formula & space group & functional & result \\
\hline
LaRh$_{2}$Sn & Pmmn & DFT (r2SCAN) & formation energy per atom -0.75 eV atom⁻¹ \\
CaF$_{6}$Zr & Cmme & hybrid DFT (HSE06) & calculated minimum direct band gap 8.64 eV; calculated band gap including spin-orbit coupling 8.63 eV \\
AuCsSe$_{3}$Sn & C2/m & r2SCAN+rVV10 & E$_{hull}$ 18 meV per atom; cohesive energy 3.38 eV atom⁻¹; density 5.71 g cm⁻³; ΔH$_{f}$ (incl. SOC) -0.679 eV atom⁻¹ \\
LaPdSr$_{2}$ & Cmcm & DFT (r2SCAN) & magnetization 0.048 T; spin polarisation at the Fermi level 11 % \\